Computed values

a-InGaZnO4 (low density, 4.75 g/cc), Ga atom (bonded to 4 O; 3.25 Å from the defect) at an O vacancy holding one H (charge +1; as H on metal; the missing O was bonded to 3 In; nearest metals In at 2.0 Å, In at 2.2 Å, In at 2.3 Å, Ga at 3.2 Å and Zn at 3.6 Å); r2SCAN (remark: such values missed their lab check; a learned potential made the glass); ⁷¹Ga NMR quadrupolar coupling parameter C_Q: 17.9 MHz; EFG asymmetry parameter η: 0.71